1. Mg2GeO4 in P4122: r2SCAN+U density 4.27 g/cm³ [lab value: Mg2GeO4 (orthorhombic, Pnma): density 4.02 g/cm³]
2. Hf$_2$Te in C2/m: r2SCAN density 11.19 g/cm³, energy above competing phases 17 meV/atom, cohesive energy 5.61 eV/atom, states at Fermi level 0.60 per eV per atom